Calculated properties

r2SCAN+U gives manganese pyroarsenate (space group C2/m) an n-type DOS effective mass of 0.40 m_e, an effective density of states in the conduction band at 300 K of 6.4e+18 cm⁻³, an energy of the next same-spin conduction band above the lowest conduction band of 1.60 eV, a hole eff. mass of 5.2 m_e, a density of states effective mass of holes of 5.6 m_e and an effective DOS N$_v$ (T = 300 K) of 3.3e+20 cm⁻³.

r2SCAN+U gives ZnNiHfO$_4$ (space group Imma) an electron effective mass along c of 0.38 m_e, an electron effective mass along the a axis of 0.38 m_e and a b-axis electron effective mass of 0.42 m_e.

DFT (r2SCAN) gives TiTaRh (space group C2/m) an absorptive part of the interband relative permittivity at 0.5 eV of 52, an absorptive part of the interband relative permittivity at 0.75 eV of 43, an absorptive part of the interband relative permittivity at 1 eV of 47, an absorptive part of the interband relative permittivity at 1.25 eV of 32, an absorptive part of the interband relative permittivity at 1.5 eV of 25 and an absorptive part of the interband relative permittivity at 2 eV of 25.

r2SCAN+rVV10 predicts that BaAuBi (space group P63/mmc) has a Ba 5d projected DOS at the Fermi level (states/eV per Ba atom) of 0.023, an Au 5d projected DOS at the Fermi level (states/eV per Au atom) of 0.013, a Bi 6s projected DOS at the Fermi level (states/eV per Bi atom) of 0.004 and a Bi 6p projected DOS at the Fermi level (states/eV per Bi atom) of 0.051.

DFT (r2SCAN) gives Ba2Pd4ZnAs3 (space group P-4m2) a R(450 nm) of 31 %, a R(550 nm) of 44 %, a R(633 nm) of 61 % and a R(650 nm) of 60 %.

DFT (r2SCAN) gives TiNi$_9$Sn$_2$ (space group P4/mmm) an average volume per atom of 12.2 Å³/atom.

r2SCAN+SOC gives SrPtS3 (space group Pnma) a band gap E$_g$ including spin-orbit coupling (r2SCAN) of 0.91 eV.

DFT (r2SCAN) gives PuRhPdAu (space group Pmmm) a number of 6d electrons per plutonium atom in filled states of 2.6, a Pu 6d-band center vs. E$_F$ (occupied states) of -3.30 eV, a number of 5f electrons per plutonium atom in filled states of 5.2, a Pu 5f-band center vs. E$_F$ (occupied states) of -1.33 eV, a number of 4d electrons per rhodium atom in filled states of 8.3 and a Rh 4d-band center vs. E$_F$ (occupied states) of -2.10 eV.

DFT (r2SCAN) gives Cu$_3$(TeO$_3$)Cl$_3$ (space group P$\bar{1}$) a shear modulus μ of 17.0 GPa, an E-modulus of 44.0 GPa, a lateral contraction ratio ν of 0.30, a ρ of 4.45 g/cm3, a K of 31.6 GPa and an elastic anisotropy index Aᵁ of 1.9.

hybrid DFT (HSE06) gives Pd$_2$SbO$_6$ (space group P4$_2$/mnm) a theoretical E$_{gap}$ with SO coupling of 0.00 eV.

DFT (r2SCAN) gives Ti$_6$Al$_2$N (space group I4/mmm) an unscreened Drude plasma energy of 1.95 eV, a smallest principal Drude plasma energy ħω_p of 1.76 eV, a lowest-energy plasmon of 16.30 eV, a solar absorptance α$_s$ (opaque) of 46 %, a visible transmittance T$_{vis}$ at a film thickness of 10 nm of 23 % and a spectral extent of optical hyperbolicity of 0.00 eV.

r2SCAN+U predicts that YVF5 (space group C2/c) has a closest V–F contact distance of 2.04 Å and a closest Y–F contact distance of 2.12 Å.